DFT results

We ran PBEsol on HSE06 geometries on the germanium–fluorine complex (Ge_{Si}–F_{C}) in 4H-SiC [P63mc] (4H polytype, charge 0, spin 1/2, on the hexagonal site of Si and the quasi-cubic site of C, about C1 symmetry, nucleus: Ge with 3 C at 1.95 to 2.06 Å, part of the defect, 3.53 Å from the atom with the most spin) and found that its nuclear quadrupole coupling constant CQ of ⁷³Ge is -22.1 MHz and its Voronoi atomic spin population ρ is 0.010 electrons.
When an O atom (bonded to 3 In and 1 Ga; to 3 In without the defect; 3.35 Å from the defect) at interstitial H (charge -1; as a hydroxyl; nearest metals In at 2.6 Å, In at 2.6 Å, In at 2.9 Å, In at 3.2 Å and In at 3.5 Å) in a-InGaO (In:Ga = 3:1) is calculated with r2SCAN (remark: not checked against measurements; a learned potential made the glass; metals trap two of the electrons, and in HSE06 such forms are almost never as stable as charge +1; without the cell's charged background, about 0.2 eV higher per unit of positive charge; with the core hole its sign may differ), the initial-state O 1s core-level binding energy shift relative to the O average in the defect-free film is 0.42 eV and the initial-state chemical shift of the O 1s XPS binding energy from the same atom's defect-free value is 0.30 eV.
We ran r2SCAN ΔSCF on r2SCAN+rVV10 geometries on a C atom (in C6H16N2Ti; bonded to 3 H and N; 2.2 Å above the adsorbate-free surface's top heavy atom) of the adsorbed product of the step O-H* + O-Ti(NEtMe)3* → (O)2Ti(NEtMe)2* + HNEtMe (earlier: Ti(NEtMe)4 binds at O-H and loses NEtMe as HNEtMe) on hydroxylated anatase TiO2(001), with 4.7 terminal OH per nm² (coverage 0.78 per nm²) (remark: its lab check passed, but had no case like this; the real surface's full reconstruction is left out; the product may have lower forms) and found that its C 1s binding energy (referenced to the vacuum level of the adsorbate-free surface, calibrated to one measured line) is 290.53 eV.
When the gas-phase ligand exchange NbF5 + In(CH3)3 → Nb(CH3)F4 + In(CH3)2F is calculated with ωB97X-D3(BJ), the ΔSr(T = 298 K, P = 1 bar) is 5.6 J/(mol K) and the ΣZPE(products) − ΣZPE(reactants) is 1.1 kJ mol⁻¹.
When the gas-phase ligand exchange PtH(CH3)2Cp + BH3 → PtH2(CH3)Cp + BH2CH3 is calculated with transition-state theory with Eckart tunneling on PBE0-D3(BJ)//ωB97X-D3(BJ) (remark: not checked against measurements; a lower saddle may exist), the common logarithm of the high-pressure limiting rate coefficient in cm³ molecule⁻¹ s⁻¹ at 100 °C is -21.5, the common logarithm of the high-pressure limiting rate coefficient in cm³ molecule⁻¹ s⁻¹ at 200 °C is -19.8, the common logarithm of the high-pressure limiting rate coefficient in cm³ molecule⁻¹ s⁻¹ at 300 °C is -18.7 and the common logarithm of the high-pressure limiting rate coefficient in cm³ molecule⁻¹ s⁻¹ at 400 °C is -17.9.
We ran r2SCAN on an interstitial tungsten atom (W_{i}) in cubic La2O3 and found that its nearest-neighbour W–O distance, charge state +6 is 1.94 angstrom, its nearest-neighbour W–O distance, charge state +5 is 1.92 angstrom, its nearest-neighbour W–O distance, charge state +4 is 2.05 angstrom, its nearest-neighbour W–O distance, charge state +3 is 2.14 angstrom, its nearest-neighbour W–O distance, charge state +2 is 2.16 angstrom and its nearest-neighbour W–O distance, charge state +1 is 2.27 angstrom.
We ran HSE06 on a Ge vacancy near the interface in a HfO2/SiO2/Si0.5Ge0.5(001) stack, Si0.5Ge0.5 strained to Si (1.7 Å into the Si0.5Ge0.5 from interface 1, the upper (001) face of Si0.5Ge0.5 against SiO2, at a site bonded to 4 Si, Fermi level at the VBM of Si0.5Ge0.5, against Ge) (remark: one site in one model; includes a wider rearrangement of the stack; not checked against measurements) and found that its formation energy for a defect charge of 0 is 3.09 eV and its formation energy for a defect charge of -1 is 3.33 eV.
When an O atom (bonded to 3 In and 1 Zn; 2.63 Å from the defect) at an O vacancy holding two H (charge 0; as two H on metals; the missing O was bonded to 1 In, 1 Ga and 2 Zn; nearest metals In at 2.1 Å, Zn at 2.1 Å, Zn at 2.1 Å, Ga at 2.5 Å and Zn at 3.4 Å) in amorphous In-Ga-Zn oxide (In:Ga:Zn = 1:1:2) is calculated with HSE06 on r2SCAN geometries (remark: such values missed their lab check; a learned potential made the glass), the ¹⁷O quadrupole coupling C_Q (eQV_zz/h) is 1.58 MHz.